DFT results

Q: What does DFT (PBE) give for Na4MgTe2BrCl [I4mm] (remark: doubtful: the cell and its end members may not have kept one structure)?
A: The mixing energy relative to Na4MgTe2Cl2 and Na4MgTe2Br2 in the I4/mmm structure is -2.163 meV/atom.